r2SCAN on HSE06 geometries run on sinoite (disilicon dinitride oxide), bismuth-on-silicon substitution (Bi_Si), charge 0, spin 1/2, about C1 symmetry, nucleus: N with 2 Si at 1.69 to 1.70 Å and 1 Bi at 2.12 Å, 3.46 Å from the atom with the most spin finished: ¹⁴N NQCC = -2.58 MHz, spin density integrated over the atom's Voronoi cell = 0.065 electrons
r2SCAN on HSE06 geometries run on wurtzite aluminium nitride, zinc-on-aluminum substitution neighboring a germanium-on-aluminum substitution (Zn_Al–Ge_Al), charge -1, spin 1/2, about C1 symmetry, nucleus: N with 3 Al at 1.87 to 1.89 Å and 1 Ge at 2.00 Å, 2.0 Å from the atom with the most spin (remark: this charge is never the stable one) finished: ¹⁴N NQCC = 1.45 MHz, spin density integrated over the atom's Voronoi cell = 0.130 electrons